DFT results

Lu5BiTe4 (space group Immm) | optB88-vdW | density of states within about 0.2 eV of the Fermi level: 0.497 states/eV per atom
bcc Fe | LDA | density of states within about 0.2 eV of the Fermi level: 0.988 states/eV per atom | mean Fermi velocity: 4.263 10⁵ m/s | spin polarisation near the Fermi level: 35.69 % | largest spin moment on one atom: 1.999 μB [observed: ordered moment 2.18 μB (for Fe, net of 3d and 4s parts, neutron diffraction)]
Ru₂FeAl (space group Fm-3m), ε_biax = -1.6% in the (110) plane | HSE (remark: not the ground state) | density of states within about 0.2 eV of the Fermi level: 0.529 states/eV per atom | spin polarisation near the Fermi level: 69.61 % | largest spin moment on one atom: 3.359 μB
A15 Nb3Sn (space group Pm-3n) | optB86b-vdW (remark: doubtful: the cells may differ in a second way, such as a distortion that only some of them made, so their differences needn't come from the stated change) | density of states within about 0.2 eV of the Fermi level: 1.479 states/eV per atom
Ca2ScPd4Ge3 (space group P-4m2) | AM05 | density of states within about 0.2 eV of the Fermi level: 0.492 states/eV per atom
BiVO₃ (space group R3c) | vdW-DF-C09 | density of states within about 0.2 eV of the Fermi level: 0.654 states/eV per atom | spin polarisation near the Fermi level: 99.99 % | largest spin moment on one atom: 1.797 μB
Hf5Mn4Cu (space group P4/mmm), +2.4% uniaxial strain along [110], other dimensions held | HSEsol | density of states within about 0.2 eV of the Fermi level: 0.595 states/eV per atom | spin polarisation near the Fermi level: -40.82 % | largest spin moment on one atom: 3.443 μB
Ta₂Zn (space group Fmmm) | LDA | density of states within about 0.2 eV of the Fermi level: 0.818 states/eV per atom | mean Fermi velocity: 4.441 10⁵ m/s
Ba₂Au₆In (space group Fm-3m) | GGA-PBEsol (remark: doubtful) | density of states within about 0.2 eV of the Fermi level: 0.279 states/eV per atom
CoPtSi (space group P63/mmc) | optB88-vdW | density of states within about 0.2 eV of the Fermi level: 0.571 states/eV per atom
MgSc₄Ir₂ (space group R-3m) | r²SCAN | density of states within about 0.2 eV of the Fermi level: 0.827 states/eV per atom | shear modulus (Hill average): 21.72 GPa | Young's modulus (Hill average): 61.02 GPa | elastic constant C11: 128.0 GPa | elastic constant C12: 91.81 GPa | elastic constant C13: 97.42 GPa
YTiF₆ (space group Fm-3m), ε_biax = +1% in the (110) plane | GGA-PBEsol | density of states within about 0.2 eV of the Fermi level: 0.877 states/eV per atom | spin polarisation near the Fermi level: 100 % | largest spin moment on one atom: 0.688 μB | energy relative to the unstrained cell: 1.504 meV/atom | mean in-plane stress, positive in tension: 1.343 GPa
Hf₃SbN (space group Pm-3m) | r²SCAN | density of states within about 0.2 eV of the Fermi level: 1.260 states/eV per atom
MoCo₄Al₅ (space group P4/mmm), (001)-plane biaxial strain: +2.4%, cell clamped out of plane | GGA-PBEsol | density of states within about 0.2 eV of the Fermi level: 0.711 states/eV per atom | energy relative to the unstrained cell: 17.75 meV/atom | mean in-plane stress, positive in tension: 9.333 GPa
HfPdAg (space group I4mm), [110] axis strained uniaxially by -1% | GGA-PBEsol | density of states within about 0.2 eV of the Fermi level: 0.377 states/eV per atom | mean Fermi velocity: 5.230 10⁵ m/s | energy relative to the unstrained cell: 1.376 meV/atom | uniaxial stress, positive in tension: -2.517 GPa
MoSe₂ (space group R-3m) | vdW-DF2 | density of states within about 0.2 eV of the Fermi level: 0.389 states/eV per atom
RuCoNiCu₂Al₅ (space group Amm2), -3.6% strain along [001], no Poisson relaxation | HSE | density of states within about 0.2 eV of the Fermi level: 0.192 states/eV per atom | spin polarisation near the Fermi level: 11.08 % | largest spin moment on one atom: 1.294 μB
MnNi₆Hg (space group P4/mmm) | LDA | density of states within about 0.2 eV of the Fermi level: 1.474 states/eV per atom | spin polarisation near the Fermi level: 1.34 % | largest spin moment on one atom: 2.487 μB
NbMnFe (space group Imma), [100] axis strained uniaxially by +1% | SOGGA | density of states within about 0.2 eV of the Fermi level: 1.312 states/eV per atom
TaMoN (space group P4/nmm), +2% strain along [001], no Poisson relaxation | r²SCAN | density of states within about 0.2 eV of the Fermi level: 0.254 states/eV per atom | energy relative to the unstrained cell: 7.305 meV/atom | uniaxial stress, positive in tension: 9.568 GPa
W₂Mo₃Ni (space group Pmmm) | GGA-PBEsol | density of states within about 0.2 eV of the Fermi level: 1.044 states/eV per atom
MgHf3N4 (space group Pm-3m) | TM | density of states within about 0.2 eV of the Fermi level: 0.155 states/eV per atom
AgInS₂ (space group R-3m), at 8 GPa | vdW-DF2 | density of states within about 0.2 eV of the Fermi level: 0.176 states/eV per atom | mean Fermi velocity: 2.916 10⁵ m/s
Ni2CoCuIn2 (space group P3m1), -1.5% biaxial strain in the (0001) plane | TM | density of states within about 0.2 eV of the Fermi level: 0.549 states/eV per atom | spin polarisation near the Fermi level: -16.81 % | largest spin moment on one atom: 1.055 μB